First-principles data

Formula; Space group; Case; Functional; Remark; Specific surface energy [J/m^2]
rhombohedral Sc2GeSe; R-3m; (10-10) face, 6.6 Å slab; LDA; doubtful: it includes the strain energy of another functional's geometry; 1.71
orthorhombic Cu5Pd4; Immm; (001) face, 10.6 Å slab; r2SCAN+SOC; doubtful: it includes the strain energy of another functional's geometry; 1.75
trigonal SnSrTeO6; P312; (11-20) face, 5.3 Å slab; HSE06; -; 1.07
GaAlAsSb; R3m; (11-20) surface, 6.3 Å film; PBEsol; -; 0.64
monoclinic RhIr2La4; C2/m; (001) face, 12.6 Å slab; HSE06; doubtful: it includes the strain energy of another functional's geometry; 0.65
cubic Ga2Ta3N; P4132; (001) face, 7.0 Å slab; HSE06; doubtful: it includes the strain energy of another functional's geometry; 2.39
IrSi; P21/c; (010) surface, 20.5 Å film; rev-vdW-DF2; doubtful: it includes the strain energy of another functional's geometry; 2.28
BaAgSi; P63/mmc; (11-20) surface, 8.7 Å film; PBEsol; -; 0.85
Zr6AlO; R-3; (11-20) surface, 12.5 Å film; HSE06; doubtful: it includes the strain energy of another functional's geometry; 2.08
cubic AlGaGe; F-43m; (110) face, 6.6 Å slab; LDA; doubtful: it includes the strain energy of another functional's geometry; 0.83
Hf4CN3; P-3m1; (10-10) surface, 5.5 Å film; r²SCAN; -; 2.41
orthorhombic Al6Cu5Rh; Cmmm; (010) face, 18.9 Å slab; HSE06; doubtful: it includes the strain energy of another functional's geometry; 1.12
tetragonal Al4Cr; I4/m; (100) face, 9.7 Å slab; r²SCAN; doubtful; 1.50
orthorhombic RuTaSi; Pnma; (010) face, 3.8 Å slab; optB88-vdW; doubtful: it includes the strain energy of another functional's geometry; 2.60
triclinic BaI4; P-1; (010) face, 15.7 Å slab; PET-OMAD-S (machine-learned potential); -; 0.17
rhombohedral ordered In0.8Ga0.2As; R3m; (11-20) face, 4.2 Å slab; PBEsol; -; 0.45